[DFT-r2SCAN] HfTaNb2N4 (P2/m) (remark: doubtful: it includes the strain energy of another functional's geometry): E_form = -1.3 eV per atom
[WC] GaAl3O6 (R-3), R-3 order with 50% unlike pairs (remark: doubtful: it includes the strain energy of another functional's geometry): E_form = -2.8 eV per atom
[PBE+D3(BJ)] PbSiSb2 (R3m): E_form = 0.3 eV per atom
[DFT-PBEsol] AuSbAsI (R3m): E_form = 0.0 eV per atom
[DFT-PBE] Ge3SiO8 (Immm): E_form = -1.8 eV per atom
[PBE+D3(BJ)] W2Se3Te (P-6m2), P3m1 order with 9% unlike pairs: E_form = -0.4 eV per atom
[SCAN] CaIr2As2 (I4/mmm) (remark: doubtful: it includes the strain energy of another functional's geometry): E_form = -0.6 eV per atom
[DFT-r2SCAN] BaAl2PbO6 (P4/mmm): E_form = -2.4 eV per atom
[PET-MAD-S 1.6 (machine-learned potential)] LaZn3Si2 (P6/mmm): E_form = -0.2 eV per atom
[DFT-r2SCAN] Hf2Ti2N3 (R3m) (remark: doubtful: it includes the strain energy of another functional's geometry): E_form = -1.6 eV per atom
[DFT-PBE] BaSrIn4Bi4 (P-3m1): E_form = -0.4 eV per atom
[SevenNet-0 (machine-learned potential)] Ga4P3As (R-3m): E_form = -0.1 eV per atom
[DFT (LDA)] NbW3S8 (Pmm2) (remark: doubtful: it includes the strain energy of another functional's geometry): E_form = -1.1 eV per atom
[DFT (LDA)] B6O (R-3m): E_form = -0.8 eV per atom
[PW91] MgHfO3 (R3m) (remark: doubtful: it includes the strain energy of another functional's geometry): E_form = -2.9 eV per atom
[WC] beta-quartz SiO2 (remark: doubtful: it includes the strain energy of another functional's geometry): E_form = -2.8 eV per atom; vs experiment: SiO2 (crII): formation enthalpy = -910.7 kJ/mol, or -3.1463 eV/atom (298.15 K)
[LAK] LuAlO3 (Imma) (remark: doubtful: it includes the strain energy of another functional's geometry): E_form = -3.6 eV per atom
[DFT (LDA)] Ru3Ni2 (P-3m1) (remark: doubtful: it includes the strain energy of another functional's geometry): E_form = 0.7 eV per atom
[MACE-MPA-0 (machine-learned potential)] Pt4P7Sb (R3): E_form = -0.6 eV per atom
[DFT-PBEsol] CdCl2, nanosheet: E_form = -1.1 eV per atom
[DFT-PBEsol] InLiMoO4 (Cm): E_form = -1.8 eV per atom
[DFT-PBE] HfSiC2 (R3m): E_form = 0.0 eV per atom
[DFT (LDA)] PbSnSSe (P4/mmm): E_form = -0.5 eV per atom
[AM05] Al6N5P (P3m1) (remark: doubtful: it includes the strain energy of another functional's geometry): E_form = -1.2 eV per atom
[DFT (LDA)] Ti4TaNb2Al9 (Pmmm): E_form = -0.4 eV per atom
[DFT-PBE] Ta2TiIrO8 (Imm2): E_form = -2.4 eV per atom
[DFT-PBEsol] Na4Mn4PAs3 (P4mm): E_form = -0.4 eV per atom
[DFT-PBEsol] In2Al3P4As (R3m): E_form = -0.4 eV per atom
[DFT-PBE] CrFe3P2 (Pm): E_form = -0.5 eV per atom
[DFT (LDA)] Cd2SeSO8 (Amm2) (remark: doubtful: it includes the strain energy of another functional's geometry): E_form = -1.2 eV per atom
[MACE-MPA-0 (machine-learned potential)] MgZnSnSiO6 (R3): E_form = -2.2 eV per atom
[rev-vdW-DF2] SnPb3Se2Te2 (Pm): E_form = -0.4 eV per atom